Calculated properties

Compound, Symmetry, System, Theory, Remark, "Ge 2p BE(defective) − BE(pristine), initial state only, single atom, higher-valued of 2 kinds of site at 3.6 Å from the defect centre [eV]", "Initial-state Ge 2p BE shift vs. pristine bulk (one atom, 3.7 Å from defect center) [eV]", "Initial-state Ge 2p BE shift vs. pristine bulk (one atom, 3.8 Å from defect center) [eV]", "Initial-state Ge 2p BE shift vs. pristine bulk (one atom, 3.9 Å from defect center) [eV]", "Initial-state Ge 2p BE shift vs. pristine bulk (one atom, 4.0 Å from defect center) [eV]", "Initial-state Ge 2p BE shift vs. pristine bulk (one atom, 4.2 Å from defect center) [eV]"
diamond-cubic Ge, Fd-3m, "Sb-O pair (Sb_Ge–Oᵢ), at the experimental lattice parameters, charge state +1", r²SCAN, such values missed their lab check; one k-point can split like atoms by about 0.3 eV, 0.26, 0.27, 0.28, 0.00, 0.02, 0.26